At the PET-MAD, on a structure that it relaxed and DFT didn't level, the (01-15) surface of Ti2Be2C3 (space group R-3m) shows a MLIP adsorption energy E_ads of Cl at the MLIP-relaxed geometry of -0.63 eV, a MLIP adsorption energy of OH (MLIP-relaxed structure) of 0.01 eV and a MLP-predicted Ead of Cl minus that of OH on the MLP-relaxed structure of -0.64 eV.

At the learned potential, on a structure that it relaxed and DFT didn't level, the (100) surface plane of L21 Cu₂MnAl shows a MLIP adsorption energy E_ads of Cl at the MLIP-relaxed geometry of -1.72 eV, a MLIP adsorption energy of OH (MLIP-relaxed structure) of -1.29 eV and a MLP-predicted Ead of Cl minus that of OH on the MLP-relaxed structure of -0.42 eV.

At the PET-MAD, on a structure that it relaxed and DFT didn't level, the (10-17) surface of HfTi2B2C2 (space group R3m) shows a MLIP adsorption energy E_ads of Cl at the MLIP-relaxed geometry of -2.43 eV, a MLIP adsorption energy of OH (MLIP-relaxed structure) of -2.10 eV and a MLP-predicted Ead of Cl minus that of OH on the MLP-relaxed structure of -0.33 eV.